Simulation summary

formula & symmetry & system & theory & remark & result \\
\hline
CuGaW2O8 & P2 & +0.75% shear strain between [001] and [010] & PBEsol & - & energy relative to the unstrained cell 0.142 meV/atom; shear stress 0.572 GPa \\
cubic SiTi & Fm-3m & -1% (001) biaxial strain & LDA & - & lowest optical phonon at the zone centre (negative if imaginary) 414.3 cm⁻¹ \\
tetragonal TiTaN$_2$ & P4/mmm & +3% (001) biaxial strain & PBEsol & - & density of states within about 0.2 eV of the Fermi level 0.467 states/eV per atom; energy relative to the unstrained cell 39.71 meV/atom; mean in-plane stress, positive in tension 20.26 GPa \\
trigonal Rb$_4$ZrPtBr$_{12}$ & P-3m1 & - & PBEsol & - & volume 33 Å³/atom \\
TaW2Mo2C5 & P-6m2 & P-6m2 order with 13% unlike pairs & revPBE & - & density of states within about 0.4 eV of the Fermi level 0.295 states/eV per atom \\
rhombohedral GeSi$_7$ & R3 & - & GFN1-xTB (tight binding) & - & volume 20 Å³/atom \\
orthorhombic TiMo & Cmmm & - & PBEsol & - & lattice constant a 3.132 Å; lattice constant b 4.627 Å; lattice constant c 4.249 Å; density 7.756 g/cm³; mean distance to the nearest neighbour 2.639 Å; shortest distance from Mo to its first shell of neighbours 2.639 Å \\
trigonal CoInNi & P3m1 & at the lattice parameters of CoAgNi & vdW-DF-cx & - & calculated band gap 0.0 eV \\
MgMn3Se4 & P-4m2 & - & LDA & doubtful & hole mass (harmonic mean over directions) 2.222 m_e \\
orthorhombic Nb$_2$Mo$_3$Co$_2$Si & Ibam & - & PBE & - & net magnetic moment 0.0 μB/atom \\
tetragonal Ca$_2$AsVO$_6$ & I4/m & at the lattice parameters of Ca$_2$SbVO$_6$ & PBE & doubtful: the gap is so narrow that the bands may be crossed or inverted & calculated smallest direct gap 0.141 eV \\
orthorhombic Pt$_2$AgCu$_5$ & Cmmm & -0.75% (010) biaxial strain & LDA & doubtful & density of states within about 0.2 eV of the Fermi level 0.380 states/eV per atom \\
NiCdTi2O6 & R3 & - & WC & doubtful: it includes the strain energy of another functional's geometry & formation energy -2.2 eV/atom \\
trigonal AgCuCl$_2$ & P3m1 & +3.6% (0001) biaxial strain & AM05 & without LO-TO splitting & highest zone-center phonon frequency 233 cm-1 \\
orthorhombic Cu$_6$GaPb & Pmm2 & - & PBEsol & - & density of states within about 0.2 eV of the Fermi level 0.293 states/eV per atom \\
Ga2AlSb3 & P3m1 & P3m1 order with 33% unlike pairs & PBE+D4 & doubtful: the cell isn't fully relaxed & formation energy -0.1 eV/atom \\